DFT results

At the harmonic transition-state theory on r²SCAN+rVV10//rev-vdW-DF2 level, CH₃CH₂OH* → CH₂CH₂OH* + H* on Ir(111) at a MeCp precoverage of 1.9 nm⁻² (1.61 nm² of surface per periodic cell) (remark: the same calculation in rev-vdW-DF2 missed its lab check on clean surfaces' barriers) shows a lg(k_fwd/s⁻¹) at 200 °C of 5.1, a lg(k_fwd/s⁻¹) at 300 °C of 6.3, a lg(k_fwd/s⁻¹) at 400 °C of 7.1 and a log10 of the reverse rate coefficient in s⁻¹ per surface site at 300 °C, for unit coverages of the reacting species of 4.7. At the HSE06 on r²SCAN geometries level, an H atom (neighbours Zn at 1.68 Å (which has 3 O), Zn at 1.72 Å (3 O); nearest O at 2.94 and 2.94 Å) at an O vacancy holding one H (charge +1; as H on metal; the missing O was bonded to 1 Ga and 3 Zn; nearest metals Zn at 1.7 Å, Zn at 2.3 Å, Zn at 2.5 Å, Zn at 2.6 Å and Ga at 3.3 Å) in amorphous Ga-Zn mixed oxide with a molar Ga-to-Zn ratio of 1:2 (remark: such values missed their lab check, which had only other elements; a learned potential made the glass; includes a lasting rearrangement of the glass) shows a ²H NMR quadrupolar coupling parameter C_Q of 0.068 MHz and an EFG tensor asymmetry of 0.26.